First-principles data

[r2SCAN on HSE06 geometries] 4H-SiC, nearest-neighbor Si(C)–Ti(Si) pair, 4H polytype, charge -1, spin 1/2, on the quasi-cubic site of C and the quasi-cubic site of Si, about Cs symmetry, nucleus: Si with 3 Si at 2.17 Å and 1 Ti at 2.35 Å, part of the defect, 2.35 Å from the atom with the most spin (remark: a mean over unlike nuclei or directions): local spin population from Voronoi analysis = 0.012 electrons
[DD-PBE0 on HSE06 geometries] monoclinic HfO2 (space group P21/c), Mg on Hf's site next to W on Hf's site, charge +1, spin 1/2, about C1 symmetry, nucleus: Hf with 7 O at 2.04 to 2.24 Å, 2.24 Å from the atom with the most spin (remark: this charge is never the stable one): local spin population from Voronoi analysis = -0.011 electrons